Mg5ZnS2Te4 [P3m1] by r2SCAN meta-GGA (remark: without LO-TO splitting) -> highest zone-center phonon frequency 374 cm-1
LiPbSeI [R3m, No. 160] by AM05 (remark: doubtful: it includes the strain energy of another functional's geometry) -> formation energy -0.9 eV/atom
MgCd2S2Se [Imm2, No. 44], at 1 GPa by r2SCAN meta-GGA -> volume 25 Å³/atom
Mg3ZnO4 [P4/nmm] by GGA-PBEsol -> volume 9 Å³/atom
AuPdSn [F-43m] by DFT-LDA -> volume 20 Å³/atom
Sr2CaMgZn2N4 [Amm2] by rev-vdW-DF2 -> volume 17 Å³/atom
Cu3Au-type TiIr3 by rev-vdW-DF2 (remark: without LO-TO splitting) -> highest zone-center phonon frequency 215 cm-1
AgAlO2 [Pna2_1, No. 33], +3.6% shear strain between [001] and [010] by DD-RSH-CAM (remark: doubtful: differences from other cells or methods may come from unequal k-meshes, smearings or other settings) -> computed band gap 4.0 eV; vs measured: unstrained AgAlO2 (orthorhombic β, Pna21): band gap = 2.95 eV
ZnIn2HfO6 [R3, No. 146] by HISS -> computed band gap 4.8 eV
Sc6InN7 [R-3, No. 148] by r²SCANh -> computed smallest direct gap 2.521 eV
Rb2SiCl6 [Fm-3m, No. 225] by GGA-PBEsol (remark: without LO-TO splitting) -> highest zone-center phonon frequency 414 cm-1
KScTeSe [P1, No. 1] by r²SCAN+D3(BJ)-ATM -> mean electronic relative permittivity 6.414, long-wavelength refractive index (mean over directions) 2.533
LaPtGe3 [I4mm, No. 107], -1.5% uniaxial strain along [001] by HSE12s -> computed band gap 0.0 eV
TiNiGe [Pnma] by HSE06 hybrid DFT (remark: doubtful: it includes the strain energy of another functional's geometry) -> formation energy -0.7 eV/atom
AuAsTe4 [C2/m] by MACE-MPA-0 (machine-learned potential) -> volume 27 Å³/atom
ordered GeSe0.5Te0.5 [R3m, No. 160], +3% biaxial strain in the (0001) plane by PBEsol0 -> computed smallest direct gap 1.953 eV
ordered Mg0.8Zn0.2O [I4/mmm, No. 139], +2.4% biaxial strain in the (001) plane by r²SCANh -> computed smallest direct gap 5.184 eV
Ge4SSeTe2 [R-3m, No. 166], at 1.5 GPa by DFT-LDA -> volume 23 Å³/atom
LaAuGa2 [R-3m, No. 166], +1.5% biaxial strain in the (0001) plane by r2SCAN meta-GGA -> lattice constant a 4.420 Å, lattice constant c 15.97 Å, density 8.759 g/cm³, mean distance to the nearest neighbour 2.794 Å, shortest distance from Ga to its first shell of neighbours 2.668 Å, longest distance from Ga to its first shell of neighbours 3.439 Å
BaPtZn [P6_3/mmc, No. 194], -1% uniaxial strain along [11-20] by GGA-PBEsol -> volume 25 Å³/atom
L21 MnPd2In by r²SCAN+SOC -> net magnetic moment 1.1 μB/atom
Hf4NbMoC6 [C2/m, No. 12] by BEEF-vdW (remark: doubtful: the cell and its end members may not have kept one structure) -> energy of mixing from Hf2NbC3 and Hf2MoC3 in the P-3m1 structure 1.338 meV/atom
BaSrPd2Ge6 [Amm2, No. 38] by HSE06 hybrid DFT -> computed band gap 0.0 eV
ScSbO4 [Cmmm, No. 65] by PET-OMAD-S (machine-learned potential) -> bulk modulus 177 GPa